Computed values

We ran r2SCAN ΔSCF on r2SCAN+rVV10 geometries on a surface Ti atom (bonded to 5 N, and to O of the adsorbate; 0.3 Å above the adsorbate-free surface's top heavy atom; one of 3 alike) beside the adsorbed product of the step RuO4 → RuO3* + O* on bare TiN(100) (coverage 0.86 per nm²) (remark: its lab check passed, but had no case like this; may be in another magnetic state; the product may have lower forms; may include a change of magnetic state) and found that its core-level Ti 2p3/2 binding-energy shift (relative to the substrate's own line) is 0.18 eV and its final-state (screening) part of the Ti 2p3/2 shift (relative to the substrate's own line) is -0.05 eV. We ran PBEsol ΔSCF on r2SCAN+rVV10 geometries on a surface Ti atom (bonded to H and 8 Si, and to C of the adsorbate; 0.1 Å above the adsorbate-free surface's top heavy atom) beside intact adsorbed InMe3 on clean C54 TiSi2(001) surface (adsorbed at an areal density of 0.64/nm²) (remark: its lab check passed, but had no case like this; the thin slab distorts; the surface is metastable, as it has a lower form; at best metastable, as a reacted form is lower) and found that its core-level Ti 2p3/2 binding-energy shift (relative to the substrate's own line) is 0.72 eV.